First-principles data

## amorphous indium gallium oxide with an atomic In:Ga ratio of 1:5, O atom (bonded to 1 In and 2 Ga at 1.83 to 2.20 Å), quenched, defect-free, sample ID 7
LAK on r²SCAN geometries results
remark: such values missed their lab check; a learned potential made the glass
C_Q (e²qQ/h) of ¹⁷O: 4.35 MHz

## amorphous phase of In-Ga-Zn-O with 2:1:3 cation stoichiometry, O atom (bonded to 2 In and 2 Zn; 3.77 Å from the defect) at interstitial H (charge +1; as a hydroxyl; nearest metals Zn at 2.3 Å, Zn at 2.5 Å, Zn at 2.5 Å, Zn at 2.6 Å and Ga at 2.8 Å)
DFT (r2SCAN) results
remark: such values missed their lab check; a learned potential made the glass
C_Q (e²qQ/h) of ¹⁷O: 3.58 MHz
quadrupolar asymmetry parameter ηQ: 0.14

## amorphous gallium zinc oxide with an atomic Ga:Zn ratio of 2:1, O atom (bonded to 2 Ga and 1 Zn at 1.81 to 2.04 Å), quenched, defect-free, sample ID 8
r²SCAN with semicore states results
remark: such values missed their lab check; a learned potential made the glass
C_Q (e²qQ/h) of ¹⁷O: 5.18 MHz

## amorphous indium gallium oxide with an atomic In:Ga ratio of 2:1, O atom (bonded to 3 In and 1 Ga; 2.96 Å from the defect) at interstitial H (charge +1; as a hydroxyl; nearest metals In at 2.5 Å, In at 2.6 Å, In at 2.8 Å, Ga at 2.9 Å and In at 3.0 Å)
DFT (r2SCAN) results
remark: such values missed their lab check; a learned potential made the glass; includes a lasting rearrangement of the glass
C_Q (e²qQ/h) of ¹⁷O: -2.30 MHz
quadrupolar asymmetry parameter ηQ: 0.34

## amorphous gallium zinc oxide with an atomic Ga:Zn ratio of 5:1, O atom (bonded to 2 Ga and 1 Zn; to 3 Ga without the defect; 2.73 Å from the defect) at an O vacancy (charge +2; the missing O was bonded to 3 Ga; nearest metals Ga at 2.1 Å, Ga at 2.6 Å, Ga at 2.7 Å, Ga at 2.9 Å and Ga at 3.8 Å)
HSE06 on r²SCAN geometries results
remark: such values missed their lab check; a learned potential made the glass; includes a lasting rearrangement of the glass
C_Q (e²qQ/h) of ¹⁷O: -6.10 MHz

## amorphous phase of In-Ga-Zn-O with 2:3:1 cation stoichiometry, O atom (bonded to 1 In and 2 Ga at 1.93 to 2.17 Å), quenched, defect-free, sample ID 4
r²SCAN with semicore states results
remark: such values missed their lab check; a learned potential made the glass
C_Q (e²qQ/h) of ¹⁷O: 1.95 MHz

## amorphous phase of In-Ga-Zn-O with 3:1:1 cation stoichiometry, O atom (bonded to 1 In and 3 Ga; 2.58 Å from the defect) at an O vacancy holding one H (charge +1; as H on metal; the missing O was bonded to 1 In and 2 Ga; nearest metals Ga at 1.9 Å, Ga at 2.2 Å, In at 2.8 Å, In at 3.4 Å and In at 3.5 Å)
HSE06 on r²SCAN geometries results
remark: such values missed their lab check; a learned potential made the glass
C_Q (e²qQ/h) of ¹⁷O: 2.21 MHz

## amorphous In-Zn oxide (In:Zn = 5:1), O atom (bonded to 4 In; 2.25 Å from the defect) at an O vacancy (charge 0; the missing O was bonded to 3 In; nearest metals In at 1.6 Å, In at 1.7 Å, In at 2.0 Å and In at 3.8 Å)
DFT (r2SCAN) results
remark: such values missed their lab check; a learned potential made the glass
C_Q (e²qQ/h) of ¹⁷O: -2.00 MHz
quadrupolar asymmetry parameter ηQ: 0.41

## amorphous In-Ga-Zn oxide (In:Ga:Zn = 2:1:1), O atom (bonded to 1 In and 3 Zn; 3.33 Å from the defect) at interstitial H (charge +1; as a hydroxyl; nearest metals Zn at 2.5 Å, In at 2.6 Å, Zn at 2.7 Å, Ga at 2.9 Å and Zn at 2.9 Å)
LAK on r²SCAN geometries results
remark: such values missed their lab check; a learned potential made the glass; includes a lasting rearrangement of the glass
C_Q (e²qQ/h) of ¹⁷O: -1.22 MHz

## amorphous InGaZnO4 with a low mass density of 5.53 g cm⁻³, O atom (bonded to 2 In, 1 Ga and 1 Zn; 2.89 Å from the defect) at interstitial H (charge +1; as a hydroxyl; nearest metals In at 2.5 Å, In at 2.6 Å, Ga at 2.9 Å, In at 3.2 Å and In at 3.5 Å)
DFT (r2SCAN) results
remark: such values missed their lab check; a learned potential made the glass
C_Q (e²qQ/h) of ¹⁷O: 0.92 MHz
quadrupolar asymmetry parameter ηQ: 0.60

## amorphous In-Zn oxide (In:Zn = 1:2), O atom (bonded to 1 In and 4 Zn; to 1 In and 3 Zn without the defect; 3.80 Å from the defect) at an O vacancy (charge +2; the missing O was bonded to 2 In and 2 Zn; nearest metals In at 2.4 Å, Zn at 2.5 Å, Zn at 2.7 Å, In at 2.8 Å and Zn at 2.9 Å)
LAK on r²SCAN geometries results
remark: such values missed their lab check; a learned potential made the glass; includes a lasting rearrangement of the glass
C_Q (e²qQ/h) of ¹⁷O: -2.18 MHz

## amorphous phase of In-Ga-Zn-O with 1:2:1 cation stoichiometry, O atom (bonded to 2 Ga and 1 Zn at 1.88 to 1.95 Å), quenched, defect-free, sample ID 8
LAK on r²SCAN geometries results
remark: such values missed their lab check; a learned potential made the glass
C_Q (e²qQ/h) of ¹⁷O: 3.84 MHz

## amorphous indium zinc oxide with an atomic In:Zn ratio of 2:1, O atom (bonded to 3 In and 1 Zn; 3.25 Å from the defect) at an O vacancy holding one H (charge +1; as H on metal; the missing O was bonded to 3 In; nearest metals In at 2.0 Å, In at 2.3 Å, In at 3.4 Å, In at 3.6 Å and In at 3.8 Å)
LAK on r²SCAN geometries results
remark: such values missed their lab check; a learned potential made the glass
C_Q (e²qQ/h) of ¹⁷O: 3.23 MHz

## amorphous gallium zinc oxide with an atomic Ga:Zn ratio of 1:1, O atom (bonded to 2 Ga and 2 Zn; 3.89 Å from the defect) at interstitial H (charge -1; as a hydroxyl; nearest metals Ga at 2.4 Å, Ga at 2.6 Å, Zn at 2.7 Å, Ga at 2.8 Å and Ga at 2.8 Å)
HSE06 on r²SCAN geometries results
remark: such values missed their lab check; a learned potential made the glass; metals trap two of the electrons
C_Q (e²qQ/h) of ¹⁷O: 3.27 MHz

## amorphous indium zinc oxide with an atomic In:Zn ratio of 1:5, O atom (bonded to 1 In and 3 Zn at 1.88 to 2.15 Å), quenched, defect-free, sample ID 6
LAK on r²SCAN geometries results
remark: such values missed their lab check; a learned potential made the glass
C_Q (e²qQ/h) of ¹⁷O: 2.10 MHz

## amorphous In-Ga oxide (In:Ga = 3:1), O atom (bonded to 4 In; 2.64 Å from the defect) at interstitial H (charge -1; as H on metal; nearest metals In at 1.8 Å, In at 1.9 Å, In at 3.0 Å, In at 3.1 Å and In at 3.1 Å)
DFT (r2SCAN) results
remark: such values missed their lab check; a learned potential made the glass; usually not the lowest form at this charge
C_Q (e²qQ/h) of ¹⁷O: -2.43 MHz
quadrupolar asymmetry parameter ηQ: 0.50

## amorphous In-Ga oxide (In:Ga = 1:2), O atom (bonded to 1 In and 2 Ga; 3.05 Å from the defect) at an O vacancy (charge 0; the missing O was bonded to 3 Ga; nearest metals Ga at 1.6 Å, Ga at 2.0 Å, Ga at 2.1 Å, In at 3.3 Å and Ga at 3.4 Å)
LAK on r²SCAN geometries results
remark: such values missed their lab check; a learned potential made the glass; includes a lasting rearrangement of the glass
C_Q (e²qQ/h) of ¹⁷O: 5.05 MHz

## amorphous phase of In-Ga-Zn-O with 3:2:1 cation stoichiometry, O atom (bonded to 2 In and 1 Ga at 1.81 to 2.16 Å), quenched, defect-free, sample ID 3
r²SCAN with semicore states results
remark: such values missed their lab check; a learned potential made the glass
C_Q (e²qQ/h) of ¹⁷O: 5.34 MHz

## amorphous phase of In-Ga-Zn-O with 1:4:1 cation stoichiometry, O atom (bonded to 1 In, 1 Ga and 1 Zn; 3.05 Å from the defect) at an O vacancy with one H 2.6 Å away (charge -1; as H on metal; the missing O was bonded to 1 In and 2 Ga; the metals nearest to the vacant site are Ga at 1.4 Å, In at 1.9 Å, Ga at 2.1 Å, Zn at 3.1 Å and Ga at 3.4 Å)
HSE06 on r²SCAN geometries results
remark: such values missed their lab check; a learned potential made the glass; metals trap two of the electrons, and in HSE06 such forms are almost never as stable as charge +1
C_Q (e²qQ/h) of ¹⁷O: 5.19 MHz

## amorphous gallium zinc oxide with an atomic Ga:Zn ratio of 1:5, O atom (bonded to 4 Zn; 3.34 Å from the defect) at an O vacancy holding two H (charge 0; as two H on metals; the missing O was bonded to 4 Zn; nearest metals Zn at 1.6 Å, Zn at 2.1 Å, Zn at 2.1 Å, Zn at 2.7 Å and Zn at 3.5 Å)
DFT (r2SCAN) results
remark: such values missed their lab check; a learned potential made the glass; includes a lasting rearrangement of the glass
C_Q (e²qQ/h) of ¹⁷O: -1.81 MHz
quadrupolar asymmetry parameter ηQ: 0.67

## amorphous In2O3, O atom (bonded to 4 In at 2.20 to 2.25 Å), defect-free, quenched sample 7
LAK on r²SCAN geometries results
remark: such values missed their lab check; a learned potential made the glass; the sign means little, as η is near 1
C_Q (e²qQ/h) of ¹⁷O: 1.39 MHz